With transition-state theory on HSE06-D3(BJ)//r2SCAN+rVV10, we obtain for the reaction SiH2Cl2(g) → SiHCl2* + H* (dissociative adsorption) at the two atoms of one dimer (bare Si and bare Si) on clean strained-Si (001) surface (2×1, −3.0% in-plane strain) (A = 2.22 nm² per surface cell) (remark: r2SCAN+rVV10 missed its lab check on barriers) a base-10 logarithm of the per-site rate (s⁻¹, per free site) of barrier crossing from the gas at 1 Torr and 400 °C of 3.3, a base-10 logarithm of the per-site rate (s⁻¹, per free site) of barrier crossing from the gas at 1 Torr and 600 °C of 2.9, a base-10 logarithm of the per-site rate (s⁻¹, per free site) of barrier crossing from the gas at 1 Torr and 800 °C of 2.7, a base-10 logarithm of the per-site rate (s⁻¹, per free site) of barrier crossing from the gas at 1 Torr and 1000 °C of 2.5, a log10 of the rate coefficient in s⁻¹ for crossing the barrier out of the adsorbed state at 400 °C of 9.6 and a log10 of the rate coefficient in s⁻¹ for crossing the barrier out of the adsorbed state at 600 °C of 10.1.

With transition-state theory on HSE06-D3(BJ)//r2SCAN+rVV10, we obtain for the reaction O-SiH3* + N2H4 → O-SiH2(NHNH2)* + H2 (co-reactant's ligand exchange; following O-H* + SiH3(NiPr2) → O-SiH3* + HNiPr2; the grafted Si is bonded to one O of the surface) on hydroxylated (101) surface of α-cristobalite SiO2, 4.9 OH nm⁻², all single silanols (A = 1.63 nm² per surface cell) (remark: r2SCAN+rVV10 missed its lab check on barriers; a higher saddle may lie on the way) a base-10 logarithm of the per-site rate (s⁻¹, per free site) of barrier crossing from the gas at 1 Torr and 100 °C of -6.2, a base-10 logarithm of the per-site rate (s⁻¹, per free site) of barrier crossing from the gas at 1 Torr and 200 °C of -4.9, a base-10 logarithm of the per-site rate (s⁻¹, per free site) of barrier crossing from the gas at 1 Torr and 300 °C of -4.0, a base-10 logarithm of the per-site rate (s⁻¹, per free site) of barrier crossing from the gas at 1 Torr and 400 °C of -3.4, a log10 of the rate coefficient in s⁻¹ for crossing the barrier out of the adsorbed state at 100 °C of -6.1 and a log10 of the rate coefficient in s⁻¹ for crossing the barrier out of the adsorbed state at 200 °C of -2.3.